Calculated properties

We ran PBEsol on Co2Fe5Mn [Pmmm, orthorhombic] and found that its net spin moment is 2.12 μB/atom. We ran PBEsol on Co2Fe2Mn3 [Cm, monoclinic] and found that its net spin moment is 1.44 μB/atom. When KLa2MnO5 [Immm, orthorhombic] (120-degree spiral spin configuration) is calculated with AM05, the net spin moment is 0.00 μB/atom. We ran optB88-vdW on cubic perovskite CaCrO3 (remark: not the ground state) and found that its net spin moment is 0.39 μB/atom. We ran r²SCAN50 on LaCmBr3Cl3 [P-6, hexagonal] (uniaxial strain ∥ [11-20]: +3%, transverse dimensions constant) and found that its net spin moment is 0.88 μB/atom. We ran PBEsol+SOC on LaFe4Al8 [I4/mmm] (at 5 GPa) and found that its net spin moment is 0.43 μB/atom. When C5Si2Ti2V [P3m1, trigonal] (under biaxial strain of +1.5% in the (11-20) plane) is calculated with PBEsol, the net spin moment is 0.04 μB/atom. When MnNbZn4 [F-43m] is calculated with vdW-DF, the net spin moment is 0.10 μB/atom.